Computed values

| formula | space group | theory | shear modulus [GPa] | elastic modulus (E) [GPa] |
|---|---|---|---|---|
| Mo3Al4Ge2 | C2 | r²SCAN | 102 | 254 |
| TiCuAl | Amm2 | r²SCAN | 85 | 210 |
| Mn2V3O8 | Pca21 | r²SCAN+U | 47 | 128 |
| V3Cr3Si2 | #155 | r²SCAN | 151 | 375 |
| ordered Zr0.25Ti0.75N | #65 | r²SCAN+rVV10 | 186 | 459 |
| rutile tantalum(IV) oxide | - | r²SCAN | 114 | 301 |
| Fe15GaGe4 | #123 | r²SCAN | 72 | 188 |
| Zr15PoO32 | #1 | r²SCAN | 88 | 228 |